Compound; Symmetry; Method; Result
HfZrCTe; P-3m1, no. 164; r2SCAN; volume 18 Å³ per atom
BaCo2Al9; P6/mmm, no. 191; r2SCAN; "wavelength (dip in reflectance) 420 nm; reflectance (dip in reflectance) 51 %"
Co3In2Ge2; C2/m; r2SCAN; volume 16 Å³ per atom
BiPt2O4; I41/a; r2SCAN; "interband ε2 (0.5 eV) 52; interband ε2 (0.75 eV) 11; interband ε2 (1 eV) 2.6; interband ε2 (1.25 eV) 3.3; interband ε2 (1.5 eV) 2.8; interband ε2 (2 eV) 3.8"
K2HfCl2F4; C2/m, no. 12; r2SCAN; "electron mass (at 24° from [10−1]) 3.5 m_e; electron mass (at 20° from [101]) 8.5 m_e; electron mass (along b) 12 m_e"
Rb2GeOSe2; C2/m; r2SCAN+rVV10; "electrons per atom (filled shells, Rb 4p) 6.0; band centre from the valence band top (filled shells, Rb 4p) -10.17 eV; electrons per atom (filled shells, Ge 4s) 1.0; band centre from the valence band top (filled shells, Ge 4s) -8.40 eV; electrons per atom (filled shells, Ge 4p) 1.6; band centre from the valence band top (filled shells, Ge 4p) -4.50 eV"
CsCaMnCl5; C2/c, no. 15; r2SCAN+U+rVV10; "mean Bader basin volume (Cs) 38.4 Å³; mean Bader basin volume (Ca) 13.2 Å³; mean Bader basin volume (Mn) 14.3 Å³; mean Bader basin volume (Cl) 36.2 Å³"
CuV2Te2O10; P-1, no. 2; r2SCAN+U; mean spins with what they induce (Cu) 1 μB